1. Cs2SrSnO3 [P2_1/m]: r2SCAN meta-GGA r2SCAN electronic dielectric constant 3.62
2. MgB2Se4 [I-4]: r2SCAN meta-GGA r2SCAN electronic dielectric constant 6.26
3. K2TeSe2 [Cmc2_1]: r2SCAN meta-GGA r2SCAN electronic dielectric constant 7.65
4. HgWAsPSe2 [P3m1]: r2SCAN meta-GGA r2SCAN electronic dielectric constant 13.43
5. ordered Mg0.5Zn0.5S [P-4m2]: r2SCAN meta-GGA r2SCAN electronic dielectric constant 4.53
6. LaLuSc2O6 [Pmc2_1]: r2SCAN meta-GGA r2SCAN electronic dielectric constant 4.51
7. MgWSiO6 [P312]: r2SCAN meta-GGA r2SCAN electronic dielectric constant 4.98
8. Tl2GeS4 [P21/c]: r2SCAN meta-GGA r2SCAN electronic dielectric constant 6.34
9. Ge4SiS6 [Cc]: r2SCAN meta-GGA r2SCAN electronic dielectric constant 7.43
10. MoTeSe [P63mc]: r2SCAN meta-GGA r2SCAN electronic dielectric constant 14.50
11. Cs8AuTl3In8 [R-3c]: r2SCAN meta-GGA r2SCAN electronic dielectric constant 9.35
12. LiHgPS4 [I-4]: r2SCAN meta-GGA r2SCAN electronic dielectric constant 5.82
13. smirnite (Bi2O2(TeO3)): r2SCAN meta-GGA r2SCAN electronic dielectric constant 5.15
14. InGeSiP [Pmn2_1]: r2SCAN meta-GGA r2SCAN electronic dielectric constant 11.81
15. KNaMgBr2Cl2 [Pnma]: r2SCAN meta-GGA r2SCAN electronic dielectric constant 2.31
16. OsN3F2 [P-1]: r2SCAN meta-GGA r2SCAN electronic dielectric constant 3.57
17. Zr(TeO3)2 [Pa-3]: r2SCAN meta-GGA r2SCAN electronic dielectric constant 3.53
18. ordered Ba0.5Sr1.5ScGaO5 [P2_1]: r2SCAN meta-GGA r2SCAN electronic dielectric constant 3.73
19. BaCa2MgCd5AsP5 [Cm]: r2SCAN meta-GGA r2SCAN electronic dielectric constant 9.63
20. ZnAl2TiN4 [Pc]: r2SCAN meta-GGA r2SCAN electronic dielectric constant 5.59
21. RbSnBi [I-42d]: r2SCAN meta-GGA r2SCAN electronic dielectric constant 15.09
22. BaCaMgWN4 [P2_1/c]: r2SCAN meta-GGA r2SCAN electronic dielectric constant 5.19
23. potassium iodate [R3c]: r2SCAN meta-GGA r2SCAN electronic dielectric constant 3.29
24. BeAlF5 [C2/c]: r2SCAN meta-GGA r2SCAN electronic dielectric constant 1.88